DFT results

hybrid DFT (HSE06) predicts that V<sub>Nb</sub><sup>0</sup> in tetragonal Nb<sub>4</sub>Pd<sub>5</sub> (No. 139) (27-atom supercell, Nb-rich conditions) (remark: doubtful: it includes the strain energy of another functional's geometry) has a defect formation energy of 2.3 eV.

hybrid DFT (HSE06) predicts that Sb<sub>Bi</sub><sup>0</sup> in cubic BiSb<sub>3</sub>Y<sub>4</sub> (No. 221) (32-atom cell, μ<sub>i</sub> = μ<sub>i</sub>(pure element)) (remark: doubtful: it includes the strain energy of another functional's geometry) has a defect formation energy of -0.5 eV.

r2SCAN+D3(BJ)-ATM predicts that Ag<sub>Ca</sub><sup>0</sup> in cubic AgCaInY (No. 216) (32-atom cell, μ<sub>i</sub> = μ<sub>i</sub>(pure element)) has a defect formation energy of 1.3 eV.

hybrid DFT (HSE06) predicts that H<sub>i</sub><sup>0</sup> in orthorhombic B<sub>3</sub>CsH<sub>8</sub> (No. 63) (72-atom cell, μ<sub>i</sub> = μ<sub>i</sub>(pure element)) (remark: doubtful: it includes the strain energy of another functional's geometry) has a defect formation energy of 2.5 eV.

MACE-MPA-0 (machine-learned potential) gives Ta<sub>Te</sub><sup>0</sup> (next to 3 Ta) in trigonal HfS<sub>2</sub>TaTe<sub>2</sub> (No. 156) (24-atom cell, μ<sub>i</sub> = μ<sub>i</sub>(pure element)) (remark: doubtful: it includes the strain energy of another functional's geometry) a defect formation energy of 3.2 eV.

DFT (r2SCAN) gives Ca<sub>La</sub><sup>0</sup> in rhombohedral Ag<sub>4</sub>BaCa<sub>2</sub>La (No. 166) (32-atom cell, μ<sub>i</sub> = μ<sub>i</sub>(pure element)) a defect formation energy of 0.2 eV.

optPBE-vdW predicts that V<sub>O</sub><sup>0</sup> in tetragonal Ba<sub>7</sub>BiO<sub>2</sub>Sb<sub>2</sub> (No. 139) (24-atom cell, μ<sub>i</sub> = μ<sub>i</sub>(pure element)) (remark: doubtful: it includes the strain energy of another functional's geometry) has a defect formation energy of 6.8 eV.

DFT (r2SCAN) gives V<sub>N</sub><sup>0</sup> in rhombohedral K<sub>4</sub>N<sub>6</sub>O<sub>12</sub>Ru (No. 148) (46-atom cell, μ<sub>i</sub> = μ<sub>i</sub>(pure element)) a defect formation energy of 1.4 eV.

SevenNet-0 (machine-learned potential) predicts that a neutral Sc vacancy in Sc2Al3N5 (Imm2) (50-atom cell, from the pure elements) has a defect formation energy of 8.3 eV.

DFT (r2SCAN) gives a neutral O vacancy in Sr2OsO6 (P-3) (27-atom cell, from the pure elements) a defect formation energy of 1.1 eV.

rVV10 predicts that a neutral Li interstitial in LiTlCl4 (C2/m) (36-atom cell, from the pure elements) has a defect formation energy of -2.8 eV.

r2SCAN+rVV10 predicts that H<sub>i</sub><sup>0</sup> in tetragonal CrNi<sub>6</sub>Sb (No. 123) (32-atom cell, μ<sub>i</sub> = μ<sub>i</sub>(pure element)) (remark: doubtful: it includes the strain energy of another functional's geometry) has a defect formation energy of -0.2 eV.

DFT (r2SCAN) predicts that V<sub>In</sub><sup>0</sup> (next to 3 As and 1 Sb) in monoclinic As<sub>4</sub>Ga<sub>3</sub>In<sub>4</sub>Sb<sub>3</sub> (No. 8) (42-atom cell, μ<sub>i</sub> = μ<sub>i</sub>(pure element)) (remark: doubtful) has a defect formation energy of 1.8 eV.

DFT-PBEsol gives a neutral Hf vacancy (site 2 of 2) in CaHf4S8 (R-3m) (26-atom cell, from the pure elements) a defect formation energy of 5.9 eV.

r2SCAN+D3(BJ) gives a neutral In vacancy (site 3 of 3) in In3Ga4P6As (Cm) (28-atom cell, from the pure elements) (remark: doubtful: it includes the strain energy of another functional's geometry) a defect formation energy of 4.6 eV.

r2SCAN+rVV10 predicts that V<sub>Se</sub><sup>0</sup> (site 2 of 4) in triclinic Cd<sub>7</sub>HgS<sub>4</sub>Se<sub>4</sub> (No. 1) (32-atom cell, μ<sub>i</sub> = μ<sub>i</sub>(pure element)) (remark: doubtful: it includes the strain energy of another functional's geometry) has a defect formation energy of 3.0 eV.